{"compound": "Hf3Mo4N7", "space_group": "C2/m", "method": "r²SCAN", "density [g/cc]": 11.03, "average nearest-neighbor distance ⟨d_NN⟩ [angstrom]": 2.128, "unit-cell parameter a [angstrom]": 10.43, "cell parameter along the b axis [angstrom]": 3.084, "cell length c [angstrom]": 9.528, "conventional unit cell angle β [deg]": 92.12}
{"compound": "delafossite silver indium oxide", "space_group": "R-3m", "system": "+3.6% [11-20]/[0001] shear strain", "method": "GGA-PBEsol", "energy difference ΔE with respect to the unstrained lattice [meV per atom]": 0.663, "stress in shear [GPa]": 0.418}
{"compound": "Sc2VAsO8", "space_group": "I-4", "system": "under uniaxial strain of +1% in the [001] direction", "method": "HSE", "calculated bandgap [eV]": 4.29}
{"compound": "Ti8NiCd3", "space_group": "P4/mmm", "method": "HSE", "electronic density of states near the Fermi level (within about 0.4 eV) [states/eV per atom]": 0.456}
{"compound": "CaInGaTe4", "space_group": "I-4", "method": "DD-r²SCANH", "calculated direct band gap [eV]": 1.506}
{"compound": "W2MoVTe8", "space_group": "P3m1", "method": "rev-vdW-DF2", "ΔH_f [eV/atom]": -0.16}
{"compound": "NbMo2Se2Te4", "space_group": "P3m1", "method": "DFT-LDA", "ΔH_f [eV/atom]": -0.48}
{"compound": "C4H12Br4CuN2", "space_group": "C2/c", "system": "at 6 GPa", "method": "MS0", "largest local spin magnetic moment μ_spin [μ_B]": 0.523}
{"compound": "C18H14O2Se2", "space_group": "P-1", "system": "at 1 GPa", "method": "HSEsol", "calculated direct band gap [eV]": 1.374}
{"compound": "Pd6Cu2Zn", "space_group": "Fmmm", "method": "PET-OMat-S (machine-learned potential)", "ΔH_f [eV/atom]": -0.22}
{"compound": "AlGa3Te3Se", "space_group": "Cm", "system": "-1% biaxial strain in the (001) plane", "method": "HSE06+D3", "unit-cell parameter a [angstrom]": 6.845, "cell parameter along the b axis [angstrom]": 3.956, "cell length c [angstrom]": 17.19, "density [g/cc]": 4.980, "average nearest-neighbor distance ⟨d_NN⟩ [angstrom]": 2.531, "shortest bond length from Ga to its first coordination sphere [angstrom]": 2.440}
{"compound": "CuZnS2O8", "space_group": "C2/m", "system": "+2.25% biaxial strain in the (001) plane, other dimensions held", "method": "HSE", "average nearest-neighbor distance ⟨d_NN⟩ [angstrom]": 1.551, "shortest bond length from O to its first coordination sphere [angstrom]": 1.459, "maximum first-shell O–neighbour separation r_max [angstrom]": 1.487}
{"compound": "ordered Pd2In0.5Ga2.5", "space_group": "Cm", "system": "+2.25% [010]/[100] shear strain", "method": "vdW-DF", "electronic density of states near the Fermi level (within about 0.2 eV) [states/eV per atom]": 0.287}
{"compound": "Ti3Pt2NiGe3", "space_group": "P3m1", "method": "r²SCAN", "ΔH_f [eV/atom]": -0.88}
{"compound": "MnNi5Ga4", "space_group": "P4/mmm", "system": "at 10 GPa", "method": "PBEsol+SOC", "magnetization M [μB/atom]": 0.41}
{"compound": "Mg2Ge2Se3Te3", "space_group": "Cm", "method": "r²SCAN+rVV10", "mean atomic volume [Å³ per atom]": 26.8}
{"compound": "monoclinic scandium oxide fluoride", "space_group": "P21/c", "system": "ε_biax = +2% in the (001) plane, all other strains zero", "method": "PET-OMat-S+D3(BJ) (machine-learned potential)", "energy difference ΔE with respect to the unstrained lattice [meV per atom]": 9.892, "⟨σ_∥⟩ (tension positive) [GPa]": 6.530}
{"compound": "FeCoPt2", "space_group": "P4/mmm", "system": "on the lattice of MoCoPt2", "method": "AM05+SOC", "magnetization M [μB/atom]": 1.37}
{"compound": "Co21NiPt2", "space_group": "Immm", "system": "at a pressure of 6 GPa", "method": "SevenNet-0 (machine-learned potential)", "mean atomic volume [Å³ per atom]": 11.0}
{"compound": "Sn3Sb2Se6", "space_group": "P-31m", "method": "GGA-PBEsol", "electronic density of states near the Fermi level (within about 0.4 eV) [states/eV per atom]": 0.185}
{"compound": "Hg4STe3", "space_group": "R3m", "method": "Stillinger-Weber (force field)", "elastic stiffness coefficient c44 [GPa]": 14.26, "Poisson's ratio (Voigt–Reuss–Hill average)": 0.349, "polycrystalline longitudinal elastic wave velocity v_l [km s⁻¹]": 2.915, "polycrystalline transverse sound velocity [km s⁻¹]": 1.402, "Debye temperature from elastic constants [K]": 149.0}
{"compound": "CoAg2Cu3", "space_group": "P3m1", "method": "r²SCAN", "mean atomic volume [Å³ per atom]": 13.6}
{"compound": "ZrNb2Ti3Ge2Si", "space_group": "Amm2", "method": "MACE-MPA-0 (machine-learned potential)", "mean atomic volume [Å³ per atom]": 16.7}
{"compound": "Pt2Ge2TeSe", "space_group": "P21", "system": "under uniaxial strain of +2% in the [010] direction", "method": "PET-OMAD-S (machine-learned potential)", "energy difference ΔE with respect to the unstrained lattice [meV per atom]": 4.276, "uniaxial stress (tension positive) [GPa]": 3.535}